DD-PBE0 on HSE06 geometries gives Mg replacing Al neighboring Be replacing Al in AlN (charge -1, spin 1/2, about Cs symmetry, nucleus: N with 3 Al at 1.84 to 1.87 Å and 1 Mg at 2.01 Å, 3.38 Å from the atom with the most spin, mean of 2 alike) (remark: the sign means little, as η is near 1) an e²Qq/h (¹⁴N) of -0.48 MHz.